Simulation summary

[DD-r²SCANH] C₁₇H₁₀FN₃O₂ in P-1, #2: calculated lowest direct band-gap energy E_dir = 4.200 eV
[PBEsol] V3Mo3Sb2 in R32: formation energy from the elements = -0.17 eV/atom
[PBEsol] V₄AuAlC₂ (vanadium gold aluminum carbide) in P-6m2, #187: C33 = 347.8 GPa, C44 = 115.0 GPa, ν (Hill average) = 0.248, polycrystalline longitudinal sound velocity = 6.782 km/s, shear sound speed (polycrystalline) = 3.927 km/s, θD^el = 568.2 K
[PBEsol+DMFT] intermetallic Pt₄PdFe₇ in P-1, #2: max. long-lived d moment (PM state) = 2.428 μ_B, largest instantaneous d-shell moment m_inst = 2.721 μ_B
[LDA] AsCV₃ in Cmcm, #63: DOS within ~0.2 eV of EF = 0.858 states/eV per atom
[PBEsol] intermetallic Hf₂Fe₇ in C2/m, #12, sheared by +1.12% between the [100] and [010] axes: net spin moment = 1.45 Bohr magnetons per atom
[PET-OMat-S (machine-learned potential)] PtZn2Ga in P63/mmc: B0 = 113 GPa
[r²SCAN] Rh₂AgGe (rhodium silver germanide) in P4/mmm, #123, P4/mmm ordering, 67% unlike pairs: DOS within ~0.4 eV of EF = 0.665 states/eV per atom, relative energy vs. Fm-3m ordering = 78.06 meV atom⁻¹
[r²SCAN+rVV10] C₄H₄Cl₂HgN₂O in P2₁/c, #14: calculated lowest direct band-gap energy E_dir = 3.440 eV
[rev-vdW-DF2] Mn₂Co₃GaS₈ (manganese cobalt gallium sulfide) in R-3m, #166 (remark: not the ground state): DOS within ~0.4 eV of EF = 0.476 states/eV per atom, spin polarisation in the vicinity of the Fermi level = -8.24 %, largest on-site spin moment = 3.636 μ_B
[PET-OMat-S (machine-learned potential)] intermetallic Ru₈Co in I4/mmm, #139: formation energy from the elements = 0.48 eV/atom
[PET-MAD-S 1.6+D3(BJ) (machine-learned potential)] InAlCl₆ (indium aluminum chloride) in C2, #5, uniaxially strained by +1.5% along [100], zero transverse strain: energy difference ΔE with respect to the unstrained lattice = 0.989 meV atom⁻¹, uniaxial stress σ (positive in tension) = 0.853 GPa
[PBEsol] Li2SrGeSe4 in I-42m, at 0.5 GPa: electron band mass = 0.36 m_e
[r²SCAN] AlGa₃N₃P in Pm, #6: formation energy from the elements = -0.65 eV/atom
[LDA] MnCoZrSi2 in I-4m2 (remark: doubtful): volume per atom = 13.2 Å³ per atom
[PET-OMat-S+D3(BJ) (machine-learned potential)] C20H12N4S4 in C2/c, at 3 GPa (remark: without LO-TO splitting): highest Γ-point phonon frequency = 3199 cm⁻¹